DFT results

Sr4Sn3Si in Pmm2, -3% uniaxial strain along [001]
functional: DFT-r2SCAN
electronic density of states near the Fermi level (within about 0.2 eV): 0.338 states/eV per atom
strain energy: 6.848 meV per atom
uniaxial normal stress (compression negative): -2.167 GPa

V2Al in I4/mmm
functional: OFR2
electronic density of states near the Fermi level (within about 0.2 eV): 0.878 states/eV per atom
average vF: 2.848 10⁵ m/s

Ni2PtAl3 in Cmmm
functional: HISS
electronic density of states near the Fermi level (within about 0.2 eV): 0.257 states/eV per atom

TiPd₄Ge₃ in I4/mmm
functional: DFT-PBEsol
electronic density of states near the Fermi level (within about 0.2 eV): 0.390 states/eV per atom
Voigt–Reuss–Hill shear modulus: 20.23 GPa
Hill Young's modulus EH: 58.14 GPa
c11: 214.5 GPa
c12: 124.3 GPa
c13: 137.8 GPa

3R β-indium(III) selenide
functional: LDA+SOC
electronic density of states near the Fermi level (within about 0.2 eV): 0.166 states/eV per atom

ordered NiZr₀.₅Ti₀.₅ in C2/m, at 7.5 GPa
functional: DFT-r2SCAN
electronic density of states near the Fermi level (within about 0.2 eV): 0.519 states/eV per atom

Fe₇Co in R-3m
functional: BEEF-vdW
electronic density of states near the Fermi level (within about 0.2 eV): 0.711 states/eV per atom
spin polarization P close to the Fermi level: 1.96 %
maximum site-projected spin moment: 2.585 μB

GaAlNSb in P3m1
functional: OFR2
electronic density of states near the Fermi level (within about 0.2 eV): 0.320 states/eV per atom
average vF: 5.200 10⁵ m/s

HfTaSi₂C₄ in P3m1
functional: DFT-HSE06
electronic density of states near the Fermi level (within about 0.2 eV): 0.306 states/eV per atom

TiRhPtCu in Pmmm, at 6 GPa
functional: DFT-r2SCAN
electronic density of states near the Fermi level (within about 0.2 eV): 0.192 states/eV per atom
average vF: 4.364 10⁵ m/s

Ba2FeTaO6 in P4/mmm
functional: DFT-PBEsol
remark: not the ground state
electronic density of states near the Fermi level (within about 0.2 eV): 0.241 states/eV per atom
spin polarization P close to the Fermi level: -49.93 %
maximum site-projected spin moment: 3.323 μB

Ni2PdCuIn2 in P-6m2
functional: DFT-PBEsol
electronic density of states near the Fermi level (within about 0.2 eV): 0.483 states/eV per atom
c11: 192.6 GPa
c12: 204.3 GPa
c13: 58.95 GPa
c33: 287.8 GPa
c44: 13.61 GPa

YIrP in P-6m2
functional: vdW-DF2
electronic density of states near the Fermi level (within about 0.2 eV): 0.652 states/eV per atom
average vF: 4.638 10⁵ m/s
Voigt–Reuss–Hill shear modulus: 35.54 GPa
Hill Young's modulus EH: 96.65 GPa
c11: 200.2 GPa
c12: 140.4 GPa

Mn₂Zr₂CSn₂ in I4/mmm, in the Mn₂Zr₂CGe₂ lattice
functional: DFT-PBEsol
electronic density of states near the Fermi level (within about 0.2 eV): 0.646 states/eV per atom
spin polarization P close to the Fermi level: -18.55 %
maximum site-projected spin moment: 0.951 μB
MCA energy (positive for easy-axis anisotropy): 0.029 meV per atom
MAE per unit volume (positive for easy-axis anisotropy): 0.324 MJ/m³
orbital magnetic moment of the most magnetic element: 0.017 μB

V₂Cu₅Pd in P-4m2
functional: mBEEF
electronic density of states near the Fermi level (within about 0.2 eV): 0.989 states/eV per atom

TaSnSe₄ in P-3m1
functional: HSE06+D3(BJ)
electronic density of states near the Fermi level (within about 0.2 eV): 0.276 states/eV per atom